First-principles data

w-AlN, C–C complex (C_N–C_N), charge +1, spin 1/2, about Cs symmetry, nucleus: N with 4 Al at 1.86 to 1.90 Å, 3.16 Å from the atom with the most spin, mean of 2 alike by DD-PBE0 on HSE06 geometries (remark: this charge is never the stable one) → a_iso(¹⁴N) 4.49 MHz, axial part b of the ¹⁴N hyperfine interaction (A∥ = a_iso + 2b) 1.33 MHz, ¹⁴N NQCC -0.32 MHz, ∫(ρ↑ − ρ↓) dV over the atom's Voronoi cell 0.023 electrons
h-BN (P6₃/mmc), Be–vacancy complex (Be_B–V_N), at the measured lattice, charge +1, spin 1/2, about Cs symmetry, nucleus: N with 3 B at 1.38 to 1.48 Å, 1.38 Å from the atom with the most spin, mean of 2 alike, the higher in isotropic coupling's size of 2 such by HSE (remark: this charge is never the stable one) → a_iso(¹⁴N) 7.07 MHz, axial part b of the ¹⁴N hyperfine interaction (A∥ = a_iso + 2b) 2.23 MHz, ∫(ρ↑ − ρ↓) dV over the atom's Voronoi cell 0.026 electrons, integrated s spin density inside the atomic PAW sphere 0.003 electrons, Np↑ − Np↓ in the atom's PAW sphere 0.017 electrons